DFT results

At the DFT (r2SCAN) level, the (10-10) Y<sub>3</sub>NiGa<sub>3</sub>Sn<sub>2</sub> surface (space group P-62m) (12.4 Å slab) shows a near-Fermi-level density of states (DOS, window half-width ≈ 0.2 eV) of 0.459 states/eV per atom.
According to PBEsol+SOC, TaCoCuAl (space group F-43m) has a calculated energy separation between the highest filled and lowest empty states of 0.000 eV.
At the optB86b-vdW level, NbWSnS<sub>6</sub> (space group Cm) shows a calculated E<sub>gap</sub> of 0.0 eV.
According to hybrid DFT (HSE06), Ti6CoGa2 (space group P-62m) has a near-Fermi-level density of states (DOS, window half-width ≈ 0.4 eV) of 0.812 states/eV per atom.